DFT results

Task: estimate the r2SCAN meta-GGA result for an O atom (bonded to 2 In and 1 Zn; 3.20 Å from the defect) at interstitial H (charge -1; as a hydroxyl; nearest metals Ga at 2.3 Å, Zn at 2.4 Å, In at 2.6 Å, Zn at 2.9 Å and In at 3.0 Å) in underdense amorphous InGaZnO<sub>4</sub> of density 4.75 g/cm³ (remark: such values missed their lab check; a learned potential made the glass; metals trap two of the electrons, and in HSE06 such forms are almost never as stable as charge +1).
Answer: ¹⁷O C_Q 5.36 MHz and quadrupolar asymmetry parameter η<sub>Q</sub> 0.51